First-principles data

crystal & space group & case & functional & remark & result \\
\hline
a-WO3 surface (4.1 OH nm⁻²) representing the native oxide of tungsten & - & reaction O-[C3H9Si]* + Hf(NMe2)4 → O-Hf(NMe2)3* + [C3H9Si]NMe2 (Hf(NMe2)4 = tetrakis(dimethylamido)hafnium) at a full inhibitor layer of (dimethylamino)trimethylsilane (bound by SiMe3(NMe2) + H* → SiC3H9* + C2H7N; 2.7 per nm²), less one molecule per cell,, 1.46 nm² supercell & rev-vdW-DF2//r²SCAN+rVV10 & not checked against measurements; from a constrained structure, not a true saddle; one patch of a glass that a learned potential made; the constraint may raise the top & ΔE‡ relative to the separated reactants 1.76 eV; barrier height measured from the adsorbed state 2.41 eV \\
CH2NH adsorbed on Co(0001) & - & - & rev-vdW-DF2 & - & nearest-neighbour C_ads–Co_surf distance 2.06 Å; nearest-neighbour H_ads–Co_surf distance 1.79 Å; nearest-neighbour N_ads–Co_surf distance 1.95 Å; longest C-H bond length in the adsorbate 1.15 Å; d(C–N) in the adsorbate 1.40 Å; d(N–H) in the adsorbate 1.02 Å \\
MFM capacitor at V = 0 (film: Pca21 ZrO2 (001), both electrodes: Zr (0001)) & - & 8 cation planes thick, hcp Zr strained to fit the film, abrupt single-domain model, polarization counted from cubic fluorite, at the interface that the polarization points away from & r²SCAN+rVV10 & not checked against measurements; the electrode is strained by up to 6.2%; an electrode reconstructed & distance along the interface normal from the film's last cations to the 1st electrode layer 2.80 Å; rumpling of the electrode's first atomic plane 1.05 Å; areal Bader charge density of the nearer half of the electrode 6.09 e/nm²; average net charge on the film's outermost oxygen atoms from Bader analysis -1.40 e; signed distance from the film's outermost cation plane to its outermost oxygen atom (outward positive) 1.69 Å \\
Ga substituting for one Ru atom at a depth of 4.2 Å in Al/Ru-terminated RuAl(110) & - & - & rev-vdW-DF2 & this method missed its lab check on pure metals & Ga-on-Ru defect formation energy E_f (chemical potentials: gas-phase GaH3 − 3/2 H2 for Ga, elemental solid for Ru) -0.91 eV \\
O-exchanged, initially bare TiN(100) (2.8 N nm⁻² replaced) & - & removal of one surface atom as NO(g), 0.71 nm² surface cell & RPBE//r²SCAN+rVV10 & not checked against measurements; an upper bound & energy cost of removal at the easiest site found, with any ligands abstracted from the surface 8.55 eV \\
gaseous SnF4(PH3) & - & name: tetrafluoro(phosphine)tin & ωB97M-V//ωB97X-D3(BJ) & - & energy change on geometry relaxation after vertical ionization of the neutral (cation breaks into loosely associated fragments) -1.98 eV; energy change of the anion on relaxation from the neutral geometry (anion consists of weakly bound fragments) -1.44 eV \\
the gas-phase dissociative electron attachment e⁻ + Nb(OMe)2 → Nb(OMe) + OCH3⁻ & - & - & B2GP-PLYP-D3(BJ)//ωB97X-D3(BJ) & not checked against measurements & thermochemical threshold E_th(0 K) 3.87 eV \\
non-crystalline InGaZnO4 & - & O atom (neighbours Ga at 1.86 Å (which has 4 O), Zn at 1.95 Å (4 O), In at 2.13 Å (6 O); 1.99 Å from the defect) at an O vacancy (charge +2; the missing O was bonded to 2 Ga and 1 Zn; nearest metals Ga at 2.1 Å, Zn at 2.2 Å, Ga at 2.6 Å, Zn at 3.0 Å and In at 3.2 Å) & HSE06 ΔSCF on r²SCAN geometries & not checked against measurements; a learned potential made the glass; without the cell's charged background, about 0.2 eV higher per unit of positive charge & O 1s core-level binding energy shift relative to the O average in the defect-free film 0.29 eV \\
tantalum & Im-3m & Br substitutional (BrTa) & r²SCAN & - & relaxation volume V_rel calculated with a supercell of 216 lattice sites 2.7 Å3; shortest defect–Ta distance 2.72 Å; Br defect-atom offset from the site center, Δr 0.43 Å; Bader net charge of the bromine atom forming the defect -0.86 e \\
perovskite AgTaO3 & - & stress-free, space group R-3c, pseudocubic axes a ≤ b ≤ c, single domain at 0 K and fixed strain & PBEsol & the same calculation in r2SCAN+rVV10 missed its lab check; the soft mode is very sensitive to the pseudopotentials & lowest principal static dielectric constant 267; intermediate principal static relative permittivity 293; largest principal zero-frequency dielectric constant 487 \\
I/Pt(111) with 3.7 I atoms nm⁻² adsorbed on the originally clean surface & - & 0.80 nm² surface cell & RPBE//r²SCAN+rVV10 & r2SCAN+rVV10 missed its lab check on level shifts; r2SCAN+rVV10's magnetism here may be an artefact & electron work function 4.24 eV; modification-induced work function change, ΔΦ -1.26 eV \\
bilayer of α-In2Se3-type In2S3 (fourfold side up) on α-In2Se3-type In2S3 (fourfold side down) in AbBcA CaBbC stacking & - & stacking order: bottom → top, anions: uppercase & HSE06 on r²SCAN+rVV10 geometries & not checked against measurements & valence band edge vs. the vacuum level above the top surface (at 0.36 of the way along Γ→K) -6.009 eV; layer-projected weight of the valence band maximum (VBM) on layer 1 from the bottom 50 %; layer-projected weight of the valence band maximum (VBM) on layer 2 from the bottom 50 %; E_CBM(Γ) − E_vac (top side) -4.059 eV; fraction of the CBM probability density in layer 1 from the bottom 50 %; fraction of the CBM probability density in layer 2 from the bottom 50 % \\